First-principles data

According to r2SCAN, SrCaTa$_3$NbSi$_8$O$_{28}$ (P1) has a density ρ of 4.01 g cm⁻³, an E$_{hull}$ (compound itself excluded from the hull) of 38 meV atom⁻¹ and an atomization energy per atom of 6.68 eV atom⁻¹.
At the r2SCAN level, ordered Ta$_{2.5}$Nb$_{0.5}$Sn (P$\bar{4}$m2) shows a density ρ of 13.81 g cm⁻³, an E$_{hull}$ (compound itself excluded from the hull) of 4 meV atom⁻¹, an atomization energy per atom of 6.70 eV atom⁻¹ and a density of states at the Fermi energy of 1.16 per eV per atom.
According to r²SCAN+U+rVV10, MgMoF$_6$ (R$\bar{3}$) has a density ρ of 3.87 g cm⁻³ and an E$_{hull}$ (compound itself excluded from the hull) of -33 meV atom⁻¹.
At the r2SCAN level, V$_2$PdAu$_2$N (P$\bar{3}$m1) shows a density ρ of 12.56 g cm⁻³, an atomization energy per atom of 4.73 eV atom⁻¹ and a density of states at the Fermi energy of 0.498 per eV per atom.
According to r2SCAN, Mg$_4$B$_6$O$_{13}$ (I$\bar{4}$3m) has a density ρ of 2.94 g cm⁻³, an E$_{hull}$ (compound itself excluded from the hull) of 27 meV atom⁻¹ and an atomization energy per atom of 6.26 eV atom⁻¹.
According to r²SCAN+rVV10, gallium antimonide (GaSb) has a density ρ of 5.58 g cm⁻³, an E$_{hull}$ (compound itself excluded from the hull) of -204 meV atom⁻¹ and an atomization energy per atom of 3.11 eV atom⁻¹. As measured, it has a density of 5.614 g/cm³ (zincblende) and a cohesive energy of 139 kcal/mol, or 3.01 eV per atom (four-coordinate structure).
According to r2SCAN, Mo5Ge3 (I4/mcm) has a density ρ of 9.64 g cm⁻³, an E$_{hull}$ (compound itself excluded from the hull) of 47 meV atom⁻¹, an atomization energy per atom of 5.08 eV atom⁻¹ and a density of states at the Fermi energy of 0.53 per eV per atom.
At the rev-vdW-DF2 level, SbTe$_4$ (R$\bar{3}$m) shows a density ρ of 6.53 g cm⁻³, an E$_{hull}$ (compound itself excluded from the hull) of 49 meV atom⁻¹ and a density of states at the Fermi energy of 0.59 per eV per atom.